Calculated properties

[r²SCAN+rVV10] YScSb2 (P4/mmm): 450 nm reflectance = 42 %, 550 nm reflectance = 42 %, 633 nm reflectance = 42 %, 650 nm reflectance = 43 %
[DFT (r2SCAN)] rhombohedral In₂Au₂Ni₃ (No. 166): 450 nm reflectance = 50 %, 550 nm reflectance = 44 %, 633 nm reflectance = 57 %, 650 nm reflectance = 58 %